formula, system, method, remark, average length of the stretching bonds [angstrom]
"clean, 2×1-reconstructed (001) face of silicon", "band of the Ge-B stretch of BH2 bonded to two Ge (mixed with the skeletal bend at Ge bonded to B, Ge and two Si; the lower in wavenumber of 2 such; one mode per cell) at the reacting site after the step BH3(g) → BH2* + H* (at the two atoms of one dimer (bare Ge and bare Ge)), cell area 2.4 nm²", rev-vdW-DF2, the product may have lower forms, 2.222
(101)-oriented alpha-cristobalite SiO2 with 4.9 Q3 Si-OH surface sites per nm², "band of the symmetric Si-O stretch of O bonded to two Si (mixed with the motion of the slab's own bonds; skeletal bend at Si bonded to C and three O; one mode per cell) at the reacting site after the step O-H* + SiPh(OMe)3 → O-SiPh(OMe)2* + MeOH, cell area 1.6 nm²", rev-vdW-DF2, the product may have lower forms, 1.626